Calculated properties

[r2SCAN] Zn3Al9S16 (R3m): imaginary dielectric function ε2 (interband only) at 0.5 eV = 8.6, imaginary dielectric function ε2 (interband only) at 0.75 eV = 1.9, imaginary dielectric function ε2 (interband only) at 1 eV = 0.57, imaginary dielectric function ε2 (interband only) at 1.25 eV = 0.21, imaginary dielectric function ε2 (interband only) at 1.5 eV = 0.14, imaginary dielectric function ε2 (interband only) at 2 eV = 0.03
[r2SCAN] VFeRuAl (F-43m): imaginary dielectric function ε2 (interband only) at 3 eV = 28, imaginary dielectric function ε2 (interband only) at 5 eV = 7.9